Cl6 In2 Na1 Y1 (R3) by GW (G₀W₀@HSE06) → calculated band gap 6.03 eV
quaternary Heusler MnCoNiSn, +1% biaxial strain in the (001) plane, other dimensions held by HISS → calculated band gap 0.00 eV
WRuAl (I4mm) by hybrid DFT (HSE06) → calculated band gap 0.00 eV
Sr5LaMg2Ag4 (I4/mmm) by hybrid DFT (HSE06) → calculated band gap 0.00 eV
ordered Sc<sub>0.25</sub>In<sub>0.25</sub>Al<sub>0.5</sub>N (P-4m2) by hybrid DFT (HSE06) → calculated band gap 3.12 eV
CdSnP<sub>2</sub> chalcopyrite by DFT (r2SCAN) → calculated band gap 0.78 eV [experiment: band gap = 1.17 eV (chalcopyrite, direct, lowest interband transition A)]
Cs4TlI4Cl (I4), +1.6% uniaxial strain along [100], other dimensions held by hybrid DFT (HSE06) → calculated band gap 4.68 eV
Be1 Ca1 F4 (I4<sub>1</sub>/a) by optPBE-vdW → calculated band gap 8.07 eV